Computed values

reaction BI$_{2}$(g) → BI(g) + I(g); B2GP-PLYP-D3(BJ)//ωB97X-D3(BJ) (remark: not checked against measurements); bond dissociation energy at 0 K: 2.25 eV
vapor-phase InH$_{3}$(OH$_{2}$) splitting into neutral InH$_{3}$ and H$_{2}$O fragments; ωB97M-V//ωB97X-D3(BJ) (remark: not checked against measurements); bond dissociation energy at 0 K: 0.43 eV
gas-phase dissociation MoCp(OMe) → Mo(OMe) + Cp; PBE0-D3(BJ)//ωB97X-D3(BJ) (remark: not checked against measurements); bond dissociation energy at 0 K: 4.06 eV
gas-phase dissociation SiMe(OEt)3 → Si(OEt)3 + CH3; r²SCAN-D4//ωB97X-D3(BJ) (remark: not checked against measurements); bond dissociation energy at 0 K: 3.79 eV
reaction SO(OH)$_{2}$(g) → S(OH)$_{2}$(g) + O(g), parent molecule: sulfurous acid; PBE0-D3(BJ)//ωB97X-D3(BJ) (remark: not checked against measurements); bond dissociation energy at 0 K: 4.92 eV
gas-phase dissociation TeH(SiMe3) → Te(SiMe3) + H; B2GP-PLYP-D3(BJ)//ωB97X-D3(BJ) (remark: not checked against measurements); bond dissociation energy at 0 K: 2.65 eV
the gas-phase dissociation Mo(NtBu)2(NH2)2 → Mo(NtBu)2(NH2) + NH2; PBE0-D3(BJ)//ωB97X-D3(BJ) (remark: not checked against measurements); bond dissociation energy at 0 K: 3.56 eV
gas-phase dissociation SnMe3(OCH2CF3) → SnMe2(OCH2CF3) + CH3; r²SCAN-D4//ωB97X-D3(BJ) (remark: not checked against measurements); bond dissociation energy at 0 K: 2.65 eV